Simulation summary

At the PBE+D3(BJ) level, ordered InTe0.375Se0.375S0.25 (P3m1) (uniaxially strained by -1.2% along [1-100]) shows an avg. transverse strain εT of 0.314 %.
At the DFT-PBE level, BaCrSb2 (I4/mmm) (+1.5% uniaxial strain along [001]) shows an avg. transverse strain εT of -0.464 %.
According to DFT-PBEsol, indium gallium zinc oxide (R3m) (uniaxially strained by -1.5% along [0001]) has an avg. transverse strain εT of 0.503 %.
At the DFT-PBEsol level, CuPt-ordered Ga0.5Al0.5As (uniaxially strained by +3.6% along [0001]) shows an avg. transverse strain εT of -0.675 %.
At the DFT-PBE level, ordered ZnS0.5Se0.5 (R3m) (uniaxially strained by +1.5% along [1-100]) shows an avg. transverse strain εT of -0.418 %.
According to DFT-PBE, HfCo6Ge6 (P6/mmm) (uniaxially strained by -2.4% along [1-100]) has an avg. transverse strain εT of 0.554 %.
According to DFT-PBE, CrFeGa2 (P4/mmm) (uniaxially strained by +1.6% along [110]) has an avg. transverse strain εT of -0.418 %.
At the DFT-PBE level, Ge3Si (P-4m2) (+2% uniaxial strain along [001]) shows an avg. transverse strain εT of -0.487 %.
According to DFT-PBE, CoIr2Si6 (P-3m1) (uniaxially strained by +1% along [1-100]) has an avg. transverse strain εT of -0.362 %.
According to DFT-PBEsol, In4GaAl2P7 (R3m) (uniaxially strained by -3% along [0001]) has an avg. transverse strain εT of 0.732 %.
According to DFT (LDA), rhombohedral perovskite lanthanum aluminum oxide (uniaxially strained by +1.6% along [1-100]) has an avg. transverse strain εT of -0.394 %.
At the DFT-PBEsol level, CoRuAl2 (P4/mmm) (+3% uniaxial strain along [001]) shows an avg. transverse strain εT of -0.914 %.
According to DFT-PBE, Cu2H2OS (Pm) (uniaxially strained by -1.6% along [010]) has an avg. transverse strain εT of 0.757 %.
At the DFT-PBEsol level, GeScSbSe4 (I-4m2) (-2.4% uniaxial strain along [001]) shows an avg. transverse strain εT of 0.172 %.
According to DFT-PBE, Ni3Fe (I4/mmm) (uniaxially strained by -0.75% along [110]) has an avg. transverse strain εT of 0.207 %.
According to DFT-PBE, AuIn (P4/mmm) (uniaxially strained by +1% along [001]) has an avg. transverse strain εT of -0.285 %.
According to DFT-PBEsol, wurtzite beryllium telluride (uniaxially strained by -0.75% along [11-20]) has an avg. transverse strain εT of 0.148 %.
According to PBE+D3(BJ), 1T-platinum(IV) selenide (P-3m1) (uniaxially strained by -1% along [1-100]) has an avg. transverse strain εT of 0.391 %.
According to PBE+D3(BJ), BiSbTe3 (R-3m) (uniaxially strained by +3% along [1-100]) has an avg. transverse strain εT of -0.979 %.
According to DFT-PBE, delta-MoN (P63mc) (-1% uniaxial strain along [0001]) has an avg. transverse strain εT of 0.324 %.
At the rev-vdW-DF2 level, Cu2WS2Se2 (P2) (uniaxially strained by +4.5% along [010]) (remark: doubtful) shows an avg. transverse strain εT of -0.685 %.
According to rev-vdW-DF2, Ge2BiSbS5 (R3m) (uniaxially strained by +0.8% along [0001]) has an avg. transverse strain εT of -0.155 %.
At the DFT-r2SCAN level, V3W4N7 (P3m1) (uniaxially strained by -0.8% along [0001]) shows an avg. transverse strain εT of 0.192 %.
At the rVV10 level, ordered W0.5Mo0.5SeTe (P-6m2) (uniaxially strained by +1.5% along [1-100]) shows an avg. transverse strain εT of -0.314 %.
At the DFT-r2SCAN level, ordered Hf0.5Zr0.5N (P-3m1) (uniaxially strained by -1.5% along [11-20]) shows an avg. transverse strain εT of 0.313 %.
At the DFT-PBE level, ordered MgSn0.5Ge0.5O3 (R3) (uniaxially strained by -1% along [11-20]) shows an avg. transverse strain εT of 0.282 %.
According to DFT-PBEsol, Zn4Ga2O7 (P63/mmc) (uniaxially strained by -0.75% along [11-20]) has an avg. transverse strain εT of 0.278 %.
At the DFT-r2SCAN level, Sc4Mn7Al (P-3m1) (uniaxially strained by -3% along [11-20]) shows an avg. transverse strain εT of 1.108 %.
At the DFT-PBEsol level, YAgTe2 (P-421m) (uniaxially strained by +2% along [110]) shows an avg. transverse strain εT of -0.535 %.
At the DFT-PBEsol level, NaAg4Sb2 (R-3m) (uniaxially strained by -1.5% along [1-100]) shows an avg. transverse strain εT of 0.750 %.
According to DFT-PBEsol, NiFe (R-3m) (+1% uniaxial strain along [0001]) has an avg. transverse strain εT of -0.203 %.
At the DFT-PBE level, tetragonal PbTiO3 (P4mm) (-1.6% uniaxial strain along [001]) shows an avg. transverse strain εT of 0.304 %.